First-principles data

amorphous In-Ga-Zn-O (In:Ga:Zn = 1:3:6), Zn atom (bonded to 4 O; 3.73 Å from the defect) at an O vacancy (charge +2; the missing O was bonded to 1 Ga and 3 Zn; nearest metals Zn at 2.0 Å, Zn at 2.5 Å, Zn at 2.8 Å, Zn at 2.8 Å and Ga at 3.0 Å) by r²SCAN (remark: not checked against measurements; a learned potential made the glass; includes a lasting rearrangement of the glass; without the cell's charged background, about 0.2 eV higher per unit of positive charge; with the core hole its sign may differ) -> Zn 1s binding energy shift in the initial-state approximation, relative to the Zn mean in the pristine film 0.04 eV, initial-state chemical shift of the Zn 1s XPS binding energy from the same atom's defect-free value 0.43 eV
a-InZnO (In:Zn = 1:3), Zn atom (bonded to 4 O; 3.33 Å from the defect) at interstitial H (charge -1; as a hydroxyl; nearest metals Zn at 2.5 Å, In at 2.5 Å, Zn at 2.6 Å, In at 2.7 Å and Zn at 2.7 Å) by r²SCAN (remark: not checked against measurements; a learned potential made the glass; it may ionize in a larger cell; metals trap two of the electrons, and in HSE06 such forms are almost never as stable as charge +1; without the cell's charged background, about 0.2 eV higher per unit of positive charge; with the core hole its sign may differ) -> Zn 1s binding energy shift in the initial-state approximation, relative to the Zn mean in the pristine film -0.12 eV, initial-state chemical shift of the Zn 1s XPS binding energy from the same atom's defect-free value -0.06 eV
a-GaZnO (Ga:Zn = 1:5), Zn atom (with a share of the trapped electrons; neighbours O at 1.94, 2.04 and 2.08 Å; nearest metal Zn at 2.40 Å; 4.01 Å from the defect) at interstitial H (charge -1; as a hydroxyl; nearest metals Zn at 2.3 Å, Zn at 2.3 Å, Ga at 2.4 Å, Zn at 2.4 Å and Zn at 2.6 Å) by r²SCAN (remark: not checked against measurements; a learned potential made the glass; it may ionize in a larger cell; metals trap two of the electrons, and in HSE06 such forms are almost never as stable as charge +1; without the cell's charged background, about 0.2 eV higher per unit of positive charge; with the core hole its sign may differ) -> Zn 1s binding energy shift in the initial-state approximation, relative to the Zn mean in the pristine film 0.14 eV, initial-state chemical shift of the Zn 1s XPS binding energy from the same atom's defect-free value 0.20 eV
amorphous In-Ga-Zn-O (In:Ga:Zn = 2:1:3), Zn atom (bonded to 4 O; 3.03 Å from the defect) at interstitial H (charge +1; as a hydroxyl; nearest metals In at 2.5 Å, In at 2.6 Å, Ga at 2.6 Å, Zn at 2.7 Å and In at 2.7 Å) by r²SCAN (remark: not checked against measurements; a learned potential made the glass; without the cell's charged background, about 0.2 eV higher per unit of positive charge; with the core hole its sign may differ) -> Zn 1s binding energy shift in the initial-state approximation, relative to the Zn mean in the pristine film 0.30 eV, initial-state chemical shift of the Zn 1s XPS binding energy from the same atom's defect-free value 0.03 eV